DFT results

Al<sub>4</sub>PtCo<sub>3</sub> (space group P4/mmm) was studied in r2SCAN, where its states at the Fermi level equals 0.24 per eV per atom.
Zr<sub>3</sub>Mg<sub>3</sub>Sc<sub>2</sub> (space group Amm2) was studied in r2SCAN, where its states at the Fermi level equals 0.70 per eV per atom.